BaRa2Al3Si3H3 [R3] by SCAN0 (remark: doubtful: it includes the strain energy of another functional's geometry) -> ΔE_mix vs. P3m1 RaAlSiH and P3m1 BaAlSiH 1.829 meV atom⁻¹